Task: estimate the ωB97X-D3(BJ) result for gaseous OsS⁻ (quartet, anion of: osmium monosulfide).
Answer: r(Os-S) 2.095 angstrom